Computed values

According to r²SCAN, an O atom (bonded to 4 In; 2.95 Å from the defect) at interstitial H (charge +1; as a hydroxyl; nearest metals In at 2.4 Å, In at 2.6 Å, Ga at 2.7 Å, In at 3.1 Å and In at 3.3 Å) in amorphous mixed oxide of indium, gallium and zinc in the atomic proportions 2:2:1 (remark: such values missed their lab check; a learned potential made the glass; includes a lasting rearrangement of the glass) has an electric quadrupole coupling constant C_Q of the O-17 nucleus of -2.07 MHz and an asymmetry η_Q of the quadrupole coupling tensor of 0.12.
At the transition-state theory with Eckart tunneling on ωB97M-V//ωB97X-D3(BJ) level, MoO₂I₂ + SiH₄ → Mo(SiH₃O)(OH)I₂ (addition, gas phase) (remark: not checked against measurements; needs a change of spin, so may be far slower; may be far slower at low pressure; a path in another spin may be far faster) shows a log10(k_∞/cm³ molecule⁻¹ s⁻¹) at 100 °C on the singlet surface of -39.2, a log10(k_∞/cm³ molecule⁻¹ s⁻¹) at 200 °C on the singlet surface of -34.0, a log10(k_∞/cm³ molecule⁻¹ s⁻¹) at 300 °C on the singlet surface of -30.4 and a log10(k_∞/cm³ molecule⁻¹ s⁻¹) at 400 °C on the singlet surface of -27.9.
According to PBEsol, a rutile TiO₂/HfO₂ (001) superlattice (2/2 cation-plane sequence, zero-stress I4̄ structure, ideal rutile axis convention, a ≤ b) (remark: not checked against measurements; functionals give different space groups) has a lattice parameter a of 4.717 Å, a cell length b of 4.717 Å, a c lattice parameter of 3.080 Å and a V/f.u. of 34.27 Å³.
At the r2SCAN on HSE06 geometries level, Sn on In's site next to a vacancy of In in bixbyite In2O3 (space group Ia-3) (charge -1, spin 1/2, on the In site with 6 O at a mean 2.18 Å and the In site with 6 O at a mean 2.19 Å, about C1 symmetry, nucleus: In with 6 O at 2.16 to 2.20 Å, 2.2 Å from the atom with the most spin) (remark: this charge is never the stable one; the isotropic part lacks core polarization) shows a ¹¹⁵In isotropic hyperfine constant of -169 MHz and an axial component of the ¹¹⁵In hyperfine tensor, (A∥ − a_iso)/2 of -0.50 MHz.
At the rev-vdW-DF2 level, Ru(cyclo[CCHCHCHCHCH])(chd) adsorbed on Ru(10-11) (chd: 1,3-cyclohexadiene) (remark: this method missed its lab check) shows a ΔE_f (vs. Ru(s), CH₄(g), H₂(g)) of 9.31 eV.
According to r2SCAN+rVV10//rev-vdW-DF2, SiH₄* + Cl* → SiH₃* + HCl* on Rh(111) (6.0 Cl/nm² precoverage) (slab area 1.01 × 10⁻¹⁴ cm² per cell) (remark: not checked against measurements; a pose with a barely broken bond is lower; an adsorbed state may be short-lived; it may split as it lands; a bond is so stretched that an adsorbate may be little more than its pieces; the slab's lower magnetic state isn't used) has a reaction energy at infinite separation of the adsorbed species of -0.13 eV.
According to r2SCAN + spin-orbit coupling + Boltzmann transport with a constant mean free path, BaPd2Bi2 (space group P21/m) (r2SCAN structure, axes b < a < c) (remark: the same calculation in r2SCAN missed its lab check; without dispersion, so weakly bound layers or chains may lie too far apart; so anisotropic that a polycrystal's value can lie far from the mean) has a Hall carrier concentration n_H at 295 K (from the magnitude of the mean R_H) of 3.47 ×10²² cm⁻³ and a μ_H/λ at 295 K (mean free path λ in nm) of 0.754 cm2/V·s.
At the transition-state theory on rev-vdW-DF2//r2SCAN+rVV10 (no better than guessing on published processes) level, the initial uptake of HfCl4 with no inhibitor on clean (110) surface of copper in comparison with amorphous SiO₂ bearing 4.1 OH per square nanometer (precursor partial pressure 10 Pa) (remark: this method missed its lab check on sticking probabilities; first steps on ideal surfaces, not a film's selectivity; one patch of a glass that a learned potential made; the limits are for a further step that takes 1 s or no time; the slab has a lower form; this approach missed its lab check on selectivity; uptake on Cu(110) may be too high) shows a minimum log10 ratio of the uptake rate on Cu(110) to that on SiO₂ at 250 °C of -3.7, a minimum log10 ratio of the uptake rate on Cu(110) to that on SiO₂ at 350 °C of -5.0, an orders of magnitude by which uptake on Cu(110) is faster than on SiO₂ at 250 °C, upper limit of 0.4 and an orders of magnitude by which uptake on Cu(110) is faster than on SiO₂ at 350 °C, upper limit of 1.0.
At the ωB97M-V//ωB97X-D3(BJ) level, the gas-phase dissociation ZrCl4(NCMe)⁻ (in loosely held pieces) → ZrCl3(NCMe)⁻ + Cl (NCMe: acetonitrile) (remark: not checked against measurements) shows an energy of dissociation at 0 K of 4.30 eV.
According to r²SCAN, hydrogen substituting for oxygen (H_O) in a-InGaZnO₄ at a low density of 5.53 g/cm³ (+1 charge state, H–Ga and H–In bond lengths 1.65 and 2.07 Å, shortest H···O distance 2.77 Å) (remark: a learned potential made the glass; this method's wavenumbers just missed their lab check) has a maximum harmonic vibrational wavenumber of H of 1598 cm-1 and a Bader net charge on hydrogen of -0.49 e.
At the RPBE on r2SCAN geometries level, Cu_Mo in MoP (molybdenum phosphide) (space group P6̄m2) (Δμ_i ≤ 0 and vacancy E_f ≥ 0 as the only bounds on the rich limits, no limits from other compounds) (remark: not checked against measurements) shows a defect formation energy of dissolved Cu, Mo-rich chemical potentials, bulk Cu reference of 2.28 eV and a defect formation energy of dissolved Cu, P-rich chemical potentials, bulk Cu reference of 1.02 eV.
At the r2SCAN+rVV10 level, a Ru atom (bonded to 5 C, and to 2 N and 2 Al of the surface) of intact adsorbed RuCp2 on clean AlN(101̄0) slab (adsorbed at a surface density of 1.08 × 10¹⁴ per cm²) (remark: partly dissociated, with a bond stretched by over 18%) shows a d_min(Ru–C) of 2.14 Å, a longest Ru–C bond length of 2.17 Å, an interatomic distance of the Ru-N bond (adsorbate to substrate) of 2.30 Å, an interatomic distance of the Ru-Al bond (adsorbate to substrate) of 2.66 Å and a height h above the top non-H atom of the adsorbate-free slab of 1.7 Å.
According to HISS, a near-interface V_N in a pseudomorphic Al₀.₅Ga₀.₅N/GaN(0001) heterostructure (6.2 Å deep in GaN from interface 2, the N-polar (0001̄) face of GaN in contact with Al₀.₅Ga₀.₅N, 4-fold Ga coordinated) (remark: one site in one model; the same calculation in HSE06 missed its lab check) has a defect effective U parameter centered on charge state +2 of -0.06 eV, a defect effective U parameter centered on charge state +1 of 2.78 eV and a defect effective U parameter centered on charge state 0 of 0.05 eV.
At the LAK on r2SCAN geometries level, an In atom (bonded to 6 O; 3.90 Å from the defect) at an O vacancy holding one H (charge +1; as H on metal; the missing O was bonded to 1 In and 2 Zn; nearest metals Zn at 1.8 Å, In at 2.0 Å, Zn at 3.0 Å, Zn at 3.1 Å and Ga at 3.1 Å) in amorphous In-Ga-Zn oxide (In:Ga:Zn = 1:1:4) (remark: such values missed their lab check, which had only other elements; a learned potential made the glass) shows an indium-115 quadrupolar coupling C_Q of 138 MHz.
At the r²SCAN level, an O vacancy (charge +1; the missing O was bonded to 3 Zn; nearest metals Zn at 1.7 Å, Zn at 1.8 Å, Zn at 2.1 Å, Zn at 2.9 Å and Zn at 3.2 Å) in a-InZnO (In:Zn = 1:2) (remark: not checked against measurements; a learned potential made the glass; it may ionize in a larger cell; this form is never the stable one in HSE06) shows an rms width of the whole ESR spectrum from In, Ga and H hyperfine coupling of 16.0 mT, an rms EPR linewidth ΔB_rms (whole pattern, In, Ga and H hyperfine structure, top-contributing nucleus left out) of 12.3 mT and a spin PR (fraction of the ~160-atom supercell) of 0.068.
At the transition-state theory on HSE06-D3(BJ)//r2SCAN+rVV10 level, methoxo(methyl)bis(methylcyclopentadienyl)hafnium adsorbed on a full inhibitor layer of aniline (bound by aniline + OH* → C6H6N* + H2O; 4.2 per nm²), less one molecule per cell, on amorphous HfO₂ surface with an OH density of 6.7 nm⁻² (1.19 nm² of surface per supercell) (remark: not checked against measurements; one patch of a glass that a learned potential made; with estimated vibrations) shows an Arrhenius activation energy of molecular desorption at 250 °C of 0.88 eV, a base-10 logarithm of the rate constant for desorption of the intact molecule in s⁻¹ at 150 °C of 8.2, a base-10 logarithm of the rate constant for desorption of the intact molecule in s⁻¹ at 250 °C of 10.3 and a base-10 logarithm of the rate constant for desorption of the intact molecule in s⁻¹ at 350 °C of 11.6.